Formula; Space group; Case; Functional; Remark; Result
YZnPO; R-3m; -; the Bethe-Salpeter equation for an X-ray absorption spectrum (on r2SCAN's bands); -; X-ray absorption cross section at the first maximum of the oxygen K edge from the Bethe–Salpeter equation 1.61 Mb
Li3Pd4Sb; I4/mmm; -; r2SCAN; -; bulk modulus 99 GPa
VWNi6; P4/mmm; -; r2SCAN; -; "signed spin polarisation of the current (majority +, minority −) 4 %; lowest Drude plasma frequency in any crystal direction 3.08 eV; highest Drude plasma frequency along any direction 4.60 eV; product of bulk resistivity and electron mean free path 11.4 10⁻¹⁶ Ω m²; product of bulk resistivity and mean free path along the most favourable axis 9.3 10⁻¹⁶ Ω m²; resistivity times electron mean free path along the axis where the product is largest 21.0 10⁻¹⁶ Ω m²"
cubic SrNbO3; -; -; r2SCAN; -; "theoretical density 5.76 g/cm3; energy above the lowest-energy combination of other phases 3 meV atom⁻¹; cohesive energy E_c 6.42 eV atom⁻¹; total DOS at the Fermi energy 0.24 per eV per atom"
ThSbTe; P4/nmm; (0 0 1) facet; r2SCAN; -; E_surf 0.3 J/m²
KInAl2Te4; I422; (1 1 0) facet; r2SCAN; may be polar; E_surf 0.6 J/m²
LiCaN; Pnma; temperature: 300, mass of: Li, mass: 1.0; Boltzmann equation in r2SCAN, with Li's mass set to 1; -; "relative coherence contribution to the lattice thermal conductivity at 300 K (BTE, r2SCAN, one element's mass changed) 1.66 %; Γ_4ph/Γ_total of heat-carrying phonons at 300 K (r2SCAN, BTE, mass of one element changed) 3.7 %; phonon mean free path at 50% cumulative lattice thermal conductivity at 300 K (BTE, r2SCAN, one element's mass changed) 38.5 nm; a-axis lattice thermal conductivity κ_lat at 300 K with mass substitution on one element (r2SCAN, phonon BTE) 10.95 W/m·K; b-axis lattice thermal conductivity at 300 K (BTE, r2SCAN) with the atomic mass of one element changed 16.35 W/m·K; lattice thermal conductivity along the c axis at 300 K (BTE, r2SCAN, one element's mass modified) 9.61 W/m·K"
Gd2Cu2As3O; P4/nmm; (1 0 2) facet; r2SCAN; -; WF 4.7 eV